DFT results

[r²SCAN] Fe3Co6Ni2Pd4 [Cm], Cm ordering, 67% unlike pairs: formation energy from the elements = 0.1 eV/atom
[SCAN] CaZrPb2O6 [P4mm]: formation energy from the elements = -2.3 eV/atom
[GGA-PBEsol] NaFeS2 [I-42d]: formation energy from the elements = -0.7 eV/atom
[HSE] Cu2GeS2Te [Imm2]: formation energy from the elements = -0.3 eV/atom
[PET-OMat-S (machine-learned potential)] Nb7Ge [Pm-3]: formation energy from the elements = -0.1 eV/atom
[GGA-PBEsol] Ag2Te2Se [C2/m]: formation energy from the elements = 0.0 eV/atom
[HSE] Pd2B [I4/mcm]: formation energy from the elements = -0.2 eV/atom
[SevenNet-l3i5 (machine-learned potential)] BaSrPt2O6 [P3m1]: formation energy from the elements = -1.5 eV/atom
[TPSS] VRh3 [Pm-3m]: formation energy from the elements = -0.4 eV/atom
[r²SCAN] CdZn2HgSe4 [I-4]: formation energy from the elements = -0.7 eV/atom
[r²SCAN] Hf3NiN [Cmcm]: formation energy from the elements = -1.1 eV/atom
[LDA] MnFe2In [P4/mmm]: formation energy from the elements = 0.3 eV/atom
[r²SCAN] Ti2AuAg [Pmm2]: formation energy from the elements = -0.2 eV/atom
[GGA-PBEsol] CdGaPSe [R3m]: formation energy from the elements = -0.4 eV/atom
[LAK] LaPtGa5 [P4/mmm] (remark: doubtful: it includes the strain energy of another functional's geometry): formation energy from the elements = -0.6 eV/atom
[MACE-MPA-0+D3(BJ) (machine-learned potential)] ordered Hf0.25Zr0.75O2 [P-4m2]: formation energy from the elements = -3.6 eV/atom
[r²SCAN] Rb2K2Pb2SnSi [Amm2]: formation energy from the elements = -0.1 eV/atom
[rMS-RPBEl] Zr2Pt3SSe9 [Cm] (remark: doubtful: it includes the strain energy of another functional's geometry): formation energy from the elements = -0.7 eV/atom
[r²SCAN] CoAg2Al2 [R3m], FM state (remark: doubtful: it includes the strain energy of another functional's geometry): formation energy from the elements = 0.1 eV/atom
[MACE-MPA-0 (machine-learned potential)] CaO6Br2 [C2/c]: formation energy from the elements = -0.9 eV/atom [expt.: CaO6Br2 (phase not stated): formation enthalpy -163.9 kcal/mol (298 K)]
[r2SCAN+D3(BJ)] C14H14N4O4 [P-1]: formation energy from the elements = -0.3 eV/atom
[PET-OMat-S (machine-learned potential)] Mn2NbB4 [Immm]: formation energy from the elements = -0.6 eV/atom
[GAM] C10H8Br2Cl2Sb2Pt [P-1] (remark: doubtful: it includes the strain energy of another functional's geometry): formation energy from the elements = 0.0 eV/atom
[r²SCAN] PbZn4S3Te2 [I4/mmm]: formation energy from the elements = -0.4 eV/atom
[GGA-PBEsol] NbV2Si6 [C222]: formation energy from the elements = -0.6 eV/atom
[optB88-vdW] TiPt6Sn [P4/mmm]: formation energy from the elements = -0.6 eV/atom
[SevenNet-0 (machine-learned potential)] Pt2Cu4Al9 [P-3m1]: formation energy from the elements = -0.5 eV/atom
[SevenNet-0 (machine-learned potential)] HfGa2 [Cmcm]: formation energy from the elements = -0.4 eV/atom
[TM] Y6ScInN8 [P2/m] (remark: doubtful: it includes the strain energy of another functional's geometry): formation energy from the elements = -1.6 eV/atom
[PET-OMAD-S (machine-learned potential)] RbBrCl2 [R-3m]: formation energy from the elements = -1.1 eV/atom [expt.: RbBrCl2 (phase not stated): formation enthalpy -116.2 kcal/mol (298 K)]
[GGA-PBE] Pr2Cr12P7 [Pm]: formation energy from the elements = -0.5 eV/atom
[r²SCAN] double perovskite Ba2NiOsO6 (remark: doubtful: it includes the strain energy of another functional's geometry): formation energy from the elements = -2.0 eV/atom